Simulation summary

hybrid DFT (HSE06) run on Zn6SSe5 (Pmm2), selenium-site arsenic (site 2 of 3), 1 in 10 finished: calculated widest gap near the Fermi level = 1.690 eV, calculated gap between filled and empty levels = 0.000 eV
r2SCAN+D3(BJ) run on wolframite-type InVO4 (P2/c), Ti substituting for In, 1 in 4 (remark: doubtful) finished: calculated widest gap near the Fermi level = 1.900 eV
DFT-PBEsol run on Hf3AuGa3 (C2/m) finished: volume = 18.2 Å³ per atom
DFT (r2SCAN) run on Ga2Al2P3As (Pm), neutral native gallium interstitial, 32-atom cell, from the pure elements (remark: doubtful) finished: formation energy = 3.69 eV